Within rev-vdW-DF2, LiScAgAl [F-43m, no. 216] is found to have a formation energy of -0.34 eV/atom.